Q: What does r2SCAN ΔSCF on r2SCAN+rVV10 geometries give for a surface Ga atom (bonded to 3 O; 1.3 Å below the adsorbate-free surface's top heavy atom) beside reacted AlMe2Cl (split into CH3AlCl (on O) and CH3 (on O)) on clean amorphous InGaZnO4 surface (at a coverage of 0.86/nm²) (remark: its lab check passed, but had no case like this; one small patch, and a learned potential made the glass; other products may be lower)?
A: The E_B(Ga 2p3/2) − E_B(substrate Ga 2p3/2) is 0.42 eV, the initial-state component of the Ga 2p3/2 binding energy shift with respect to the substrate line is 0.72 eV and the final-state (screening) contribution to the Ga 2p3/2 binding energy shift from the substrate line is -0.30 eV.

Task: estimate the HSE06 ΔSCF on r2SCAN+rVV10 geometries result for a surface Ga atom (bonded to 4 N, and to Mo of the adsorbate; 1.2 Å below the adsorbate-free surface's top heavy atom) beside the adsorbed product of the step MoO2Cl2 → MoO2Cl* + Cl* on clean GaN(10-10) (at a coverage of 1.01/nm²) (remark: its lab check passed, but had no case like this; the product may have lower forms).
Answer: E_B(Ga 2p3/2) − E_B(substrate Ga 2p3/2) 0.57 eV

Q: What does r2SCAN ΔSCF on r2SCAN+rVV10 geometries give for a Ga atom (bonded to 3 C, and to 2 Ru and Al of the surface) of intact adsorbed GaMe3 on clean RuAl(110) (at a coverage of 1.00/nm²) (remark: not checked against measurements; at best metastable, as a reacted form is lower)?
A: The core-level Ga 2p3/2 binding-energy shift (relative to Ga bonded to 3 C in gaseous GaMe3, after adding the adsorbate-free surface's work function) is -2.24 eV, the initial-state part of the Ga 2p3/2 shift (relative to Ga bonded to 3 C in gaseous GaMe3, after adding the adsorbate-free surface's work function) is 0.60 eV and the final-state (screening) part of the Ga 2p3/2 shift (relative to Ga bonded to 3 C in gaseous GaMe3, after adding the adsorbate-free surface's work function) is -2.84 eV.

Task: estimate the PBEsol ΔSCF on r2SCAN+rVV10 geometries result for a surface Ga atom (bonded to 5 O and F; 2.9 Å below the surface's top heavy atom; one of 4 alike) of fluorinated β-Ga2O3(010), with 2.9 terminal F and 8.7 bridging F per nm² (remark: its lab check passed, but had no case like this; the surface is metastable, as it has a lower form).
Answer: E_B(Ga 2p3/2) − E_B(substrate Ga 2p3/2) 0.06 eV

Q: What does RPBE ΔSCF on r2SCAN+rVV10 geometries give for a Ga atom (in CH3Ga; bonded to C, and to 3 Ir of the surface) of reacted GaMe3 (split into CH3Ga (on Ir) and 2 × CH3 (on Ir)) on Ir(111)-(2×2) with 0.25 ML of O in fcc sites (at a coverage of 0.98/nm²) (remark: not checked against measurements; other products may be lower)?
A: The core-level Ga 2p3/2 binding-energy shift (relative to Ga bonded to 3 C in gaseous GaMe3, after adding the adsorbate-free surface's work function) is -1.11 eV.

Q: What does HSE06 ΔSCF on r2SCAN+rVV10 geometries give for a Ga atom (in C2H6Ga; bonded to 2 C, and to 2 O of the surface) of the adsorbed product of the step O-H* + GaMe3 → O-GaMe2* + CH4 on hydroxylated wurtzite ZnO(0001), with 5.6 bridging OH per nm² (coverage 0.92 per nm²) (remark: not checked against measurements; the slab has an unscreened polarization field; the product may have lower forms)?
A: The chemical shift of the Ga 2p3/2 binding energy referenced to Ga bonded to 3 C in trimethylgallium (TMG) vapor is -3.44 eV.

Task: estimate the r2SCAN ΔSCF on r2SCAN+rVV10 geometries result for a surface Ga atom (bonded to 3 As, and to O of the adsorbate; 0.5 Å below the adsorbate-free surface's top heavy atom; one of 2 alike) beside reacted O3 (split into O2 (on As and Ga) and O (on Ga)) on clean GaAs(110) (at a coverage of 0.74/nm²) (remark: its lab check passed, but had no case like this; other products may be lower).
Answer: E_B(Ga 2p3/2) − E_B(substrate Ga 2p3/2) 0.19 eV, initial-state component of the Ga 2p3/2 binding energy shift with respect to the substrate line -0.19 eV and final-state (screening) contribution to the Ga 2p3/2 binding energy shift from the substrate line 0.38 eV

Task: estimate the RPBE ΔSCF on r2SCAN+rVV10 geometries result for a Ga atom (in CH3Ga; bonded to C, and to 4 Mo of the surface) of reacted GaMe3 (split into CH3Ga (on Mo) and 2 × CH3 (on Mo)) on bare Mo(110) slab (at a coverage of 0.89/nm²) (remark: not checked against measurements; other products may be lower).
Answer: core-level Ga 2p3/2 binding-energy shift (relative to Ga bonded to 3 C in gaseous GaMe3, after adding the adsorbate-free surface's work function) -2.72 eV

Q: What does PBEsol ΔSCF on r2SCAN+rVV10 geometries give for a Ga atom (in C2H6Ga; bonded to 2 C, and to 2 Ni of the surface) of reacted GaMe3 (split into C2H6Ga (on Ni) and CH3 (on Al and Ni)) on clean NiAl(110) (at a coverage of 1.08/nm²) (remark: not checked against measurements; other products may be lower)?
A: The core-level Ga 2p3/2 binding-energy shift (relative to Ga bonded to 3 C in gaseous GaMe3, after adding the adsorbate-free surface's work function) is -2.12 eV.

Task: estimate the HSE06 ΔSCF on r2SCAN+rVV10 geometries result for a Ga atom (bonded to 3 N, and to O of the surface) of intact adsorbed Ga(NMe2)3 on low-cristobalite SiO2 (101) facet terminated by single silanols at 4.9/nm² (at a coverage of 0.61/nm²) (remark: not checked against measurements; at best metastable, as a reacted form is lower).
Answer: core-level Ga 2p3/2 binding-energy shift (relative to Ga bonded to 3 N in gaseous Ga(NMe2)3) 0.56 eV

Q: What does PBEsol ΔSCF on r2SCAN+rVV10 geometries give for a Ga atom (in C2H6Ga; bonded to 2 C, and to Ge of the surface) of reacted GaMe3 (split into C2H6Ga (on Ge) and CH3 (on Si)) on dimerized (100) surface of Si0.5Ge0.5 with (2×1) periodicity and one hydrogen atom adsorbed on each dimer atom (at a coverage of 0.82/nm²) (remark: not checked against measurements; one random arrangement of the alloy; other products may be lower)?
A: The chemical shift of the Ga 2p3/2 binding energy referenced to Ga bonded to 3 C in trimethylgallium (TMG) vapor is -1.20 eV.

Task: estimate the PBEsol ΔSCF on r2SCAN+rVV10 geometries result for a Ga atom (in C2H6Ga; bonded to 2 C, and to F of the surface) of reacted GaMe3 (split into C2H6Ga (on F) and CH3 (on Al)) on am-Al2O3 with a surface F concentration of 7.2 at./nm² (at a coverage of 0.90/nm²) (remark: not checked against measurements; one small patch, and a learned potential made the glass; the surface is metastable, as it has a lower form; other products may be lower).
Answer: chemical shift of the Ga 2p3/2 binding energy referenced to Ga bonded to 3 C in trimethylgallium (TMG) vapor 2.23 eV

Q: What does r2SCAN ΔSCF on r2SCAN+rVV10 geometries give for a Ga atom (in CH3Ga; bonded to C, and to 4 W of the surface) of reacted GaMe3 (split into CH3Ga (on W) and 2 × CH3 (on W)) on bare W(110) slab (at a coverage of 0.88/nm²) (remark: not checked against measurements; other products may be lower)?
A: The core-level Ga 2p3/2 binding-energy shift (relative to Ga bonded to 3 C in gaseous GaMe3, after adding the adsorbate-free surface's work function) is -2.49 eV, the initial-state part of the Ga 2p3/2 shift (relative to Ga bonded to 3 C in gaseous GaMe3, after adding the adsorbate-free surface's work function) is 1.08 eV and the final-state (screening) part of the Ga 2p3/2 shift (relative to Ga bonded to 3 C in gaseous GaMe3, after adding the adsorbate-free surface's work function) is -3.57 eV.

Q: What does r2SCAN ΔSCF on r2SCAN+rVV10 geometries give for a Ga atom (bonded to 3 C, and to N of the surface) of intact adsorbed GaEt3 on amorphous Si3N4 slab terminated by NH2 (4.3 nm⁻²) and NH (4.3 nm⁻²) (at a coverage of 0.86/nm²) (remark: not checked against measurements; one small patch, and a learned potential made the glass; the surface is metastable, as it has a lower form)?
A: The core-level Ga 2p3/2 binding-energy shift (relative to Ga bonded to 3 C in gaseous GaEt3) is -2.72 eV, the initial-state part of the Ga 2p3/2 shift (relative to Ga bonded to 3 C in gaseous GaEt3) is -1.59 eV and the final-state (screening) part of the Ga 2p3/2 shift (relative to Ga bonded to 3 C in gaseous GaEt3) is -1.13 eV.

Task: estimate the r2SCAN ΔSCF on r2SCAN+rVV10 geometries result for a Ga atom (bonded to C, and to 3 Cu of the surface) of intact adsorbed GaMe on bare Cu(111) slab (at a coverage of 1.14/nm²) (remark: not checked against measurements).
Answer: core-level Ga 2p3/2 binding-energy shift (relative to Ga bonded to C in gaseous GaMe, after adding the adsorbate-free surface's work function) -2.95 eV, initial-state part of the Ga 2p3/2 shift (relative to Ga bonded to C in gaseous GaMe, after adding the adsorbate-free surface's work function) 1.25 eV and final-state (screening) part of the Ga 2p3/2 shift (relative to Ga bonded to C in gaseous GaMe, after adding the adsorbate-free surface's work function) -4.20 eV

Task: estimate the HSE06 ΔSCF on r2SCAN+rVV10 geometries result for a Ga atom (bonded to Cl) of gaseous gallium monochloride (GaCl) (single molecule in vacuum) (remark: its lab check passed, but lacked some of these elements).
Answer: chemical shift of the Ga 2p3/2 binding energy referenced to Ga bonded to 3 C in trimethylgallium (TMG) vapor 2.29 eV

Q: What does HSE06 ΔSCF on r2SCAN+rVV10 geometries give for a Ga atom (bonded to 3 F) of gaseous gallium trifluoride (GaF3) (single molecule in vacuum) (remark: its lab check passed, but lacked some of these elements)?
A: The chemical shift of the Ga 2p3/2 binding energy referenced to Ga bonded to 3 C in trimethylgallium (TMG) vapor is 4.12 eV.